DFT results

optB88-vdW run on Cs2NaInCl6 (Fm-3m), -1.6% biaxial strain in the (001) plane finished: mean electron effective mass = 0.44 electron masses
DFT (PBE) run on MgCdZn2O4 (Pmm2), -3% biaxial strain in the (100) plane, other dimensions held finished: computed band gap = 0.8 eV
PET-OMat-S+D3(BJ) (machine-learned potential) run on tetragonal NbAs (No. 109), uniaxially strained by +3% along [100], zero transverse strain finished: lowest optical phonon at the zone centre (negative if imaginary) = 144.6 cm⁻¹
DFT-LDA run on hexagonal BaAgAs (No. 194), ε_[0001] = +1.5%, uniaxial finished: computed band gap = 0.0 eV
DFT (PBE) run on HfSTe, 2D form finished: work function = 4.7 eV
r2SCAN meta-GGA run on trigonal ordered Cd0.5Hg0.5S0.5Te0.5 (No. 156), (0001) in-plane biaxial strain of +0.8% finished: lowest optical phonon at the zone centre (negative if imaginary) = 19.85 cm⁻¹
PBE0 run on K2AuP (Cmcm) finished: computed band gap = 2.2 eV
revPBE run on tetragonal CaPbHfTiO6 (No. 112) (remark: doubtful: it includes the strain energy of another functional's geometry) finished: formation energy = -2.6 eV per atom
SevenNet-0 (machine-learned potential) run on cubic RhAgCuAl (No. 216) finished: volume = 15 Å³ per atom
r2SCAN meta-GGA run on spinel NiFeAlO4 (No. 74) finished: net magnetic moment = 0.4 μB per atom [lab value: NiFeAlO4 (Fd-3m): saturation moment per atom = 0.06 μB (quenched from 1350 C, extrapolated to 0 K)]
DFT (PBEsol) run on rhombohedral ordered InP0.5Sb0.5 (No. 166) finished: density of states within about 0.2 eV of the Fermi level = 0.468 states/eV per atom, mean Fermi velocity = 8.108 10⁵ m/s
DFT-LDA run on orthorhombic Hf4Ta3 (No. 44) finished: volume = 19 Å³ per atom